Computed values

1. TiVCoAl, (110) surface slab, about 8 Å thick, with Mg for the outermost Al: PBEsol ⟨d_NN⟩ 2.401 Å, thickness d from the bottommost to the topmost atom 8.786 Å, distance from a substituted site to the nearest host atom in the film 2.724 Å
2. Nb8Ir [I4/mmm], (100) slab, 9.7 Å film: vdW-DF2 workfunction 3.48 eV
3. Cu2GeSe2Te [Imm2], (010) slab, 11.9 Å film: WC DOS within ~0.2 eV of E_F 0.072 states/eV per atom
4. marrite (AgPbAsS3), (001) slab, 7.3 Å film: HSE06 calculated band-gap energy 2.19 eV
5. Cd4SeTe3 [Pc], neutral Cd on the Te site (site 3 of 3), 32-atom cell, from the pure elements: PBEsol (remark: doubtful) ΔE_f 2.54 eV
6. Ta2NbMoSe8 [P-6m2]: r²SCAN+rVV10 DOS within ~0.4 eV of E_F 0.516 states/eV per atom
7. Ca2Ni3P4 [P-4m2], neutral Ca vacancy, 36-atom cell, from the pure elements: MACE-MPA-0 (machine-learned potential) ΔE_f 3.37 eV
8. Ti2WCu4Al [P21/m], (010) slab, 5.0 Å film: r2SCAN (remark: doubtful: the average over energy may be far from the value at the Fermi level itself, and can even change the other way) DOS within ~0.2 eV of E_F 0.690 states/eV per atom
9. HfNbTi2O8 [Immm]: r2SCAN lattice parameter a 6.160 Å, cell length b 6.636 Å, unit-cell parameter c 6.673 Å
10. MgZn7SeTe7 [Pmm2]: r²SCAN+D3(BJ)-ATM atomic volume 28.0 Å3/atom
11. MgLa9Sn2 [P4/mmm], neutral Mg on the La site (site 2 of 4), 24-atom cell: r²SCAN+SOC DOS within ~0.4 eV of E_F 1.193 states/eV per atom
12. ScV4Ru5 [P4/mmm], (110) slab, 8.5 Å film: HSE06 workfunction 4.59 eV